First-principles data

H_i in a-Ga-Zn-O (Ga:Zn = 2:1), no. of sampled sites that can trap electrons: 32, Fermi level position: CBM; HISS (remark: a learned potential made the glass); fraction of sites with thermodynamically stable charge state -1 81 %; fraction of sites with thermodynamically stable charge state +1 19 %